First-principles data

post-perovskite MgGeO₃ [Cmcm, #63], Ni_Mg, 1 in 6 / LDA / total magnetization of the cell 2 μ_B / largest local magnetic moment (spin contribution) 1.503 μ_B